DFT results

We ran HSE on Pt on Si's site near the interface of pseudomorphic Si0.75Ge0.25 on Si(001) (1.9 Å into the Si from interface 1, at a site bonded to 4 Si) (remark: one site in one model) and found that its vertical level above valence band of Si0.75Ge0.25 (charge 0 to -1) is 0.75 eV, its relaxation energy after the vertical transition (charge 0 to -1) is 0.12 eV, its vertical level above valence band of Si0.75Ge0.25 (charge -1 to 0) is 0.51 eV, its relaxation energy after the vertical transition (charge -1 to 0) is 0.13 eV and its mass-weighted displacement ΔQ between the charge states (0/-1) is 2.2 amu^½ Å.